Calculated properties

| Compound | Space group | System | Functional | Remark | Surface energy per unit area [J/m2] |
|---|---|---|---|---|---|
| (100) tetragonal YRh2B2C surface | No. 139 | 9.4 Å film | SevenNet-l3i5 (machine-learned potential) | - | 1.66 |
| (110) tetragonal HfPd2Au surface | No. 123 | 7.3 Å film | PBEsol | - | 1.48 |
| Ti2SnN | R3m | (11-20) surface, 9.2 Å film | r2SCAN | - | 1.51 |
| (11-20) trigonal CsPbTlCl6 surface | No. 149 | 10.8 Å film | PET-OMAD-S (machine-learned potential) | - | 0.10 |
| (010) orthorhombic Sc5BiTe4 surface | No. 71 | 5.8 Å film | PBEsol | - | 0.33 |
| (110) tetragonal Au5Ag4Al surface | No. 123 | 6.2 Å film | r2SCAN+rVV10 | doubtful: it includes the strain energy of another functional's geometry | 1.31 |
| (11-20) trigonal RbFeO6I surface | No. 149 | 7.5 Å film | PBEsol | - | 0.74 |
| (010) monoclinic W2CoNi surface | No. 12 | 8.3 Å film | MACE-MPA-0 (machine-learned potential) | - | 2.57 |
| SrLaGaO4 | I4mm | (100) surface, 9.6 Å film | GAM | doubtful: it includes the strain energy of another functional's geometry | 0.86 |
| (100) monoclinic In2Ga2S5Se surface | No. 5 | 18.6 Å film | PBEsol | doubtful: two programs disagree under PBEsol | 0.24 |
| (100) tetragonal YScSi surface | No. 139 | 8.3 Å film | MS1 | doubtful: it includes the strain energy of another functional's geometry | 1.33 |
| Rb2PdPtO4 | Amm2 | (010) surface, 7.3 Å film | HSE06 | doubtful: it includes the strain energy of another functional's geometry | 0.18 |